DFT results

## HfHgNSb (P3m1)
GGA-PBE results
remark: doubtful
volume: 26 Å3/atom